## triclinic Sr5Ta6O20 (P-1)
r2SCAN+rVV10 results
bulk modulus: 118 GPa